Task: estimate the r²SCAN+rVV10 result for AgGaTeSe (I212121).
Answer: average electron effective mass 0.10 m_0

Task: estimate the r²SCAN result for trigonal V₂MgSr₃O₉ (P3̄m1, No. 164).
Answer: average electron effective mass 1.30 m_0

Q: What does r²SCAN give for monoclinic CuSr₃Sb₂O₉ (C2/m, No. 12)?
A: The average electron effective mass is 1.10 m_0.

Q: What does r²SCAN+rVV10 give for rhombohedral TaCu₃Te₃Se (R3m, No. 160)?
A: The average electron effective mass is 1.00 m_0.

Task: estimate the r²SCAN+rVV10 result for orthorhombic CdCuCsS₂ (Cmme, No. 67).
Answer: average electron effective mass 0.43 m_0

Q: What does r²SCAN+rVV10 give for monoclinic UKBr₆ (Cc, No. 9)?
A: The average electron effective mass is 8.80 m_0.

Task: estimate the r²SCAN result for orthorhombic LiP (P2₁2₁2₁, No. 19).
Answer: average electron effective mass 0.72 m_0

Task: estimate the r²SCAN+rVV10 result for monoclinic SnNaICl₂ (P2₁/m, No. 11).
Answer: average electron effective mass 1.10 m_0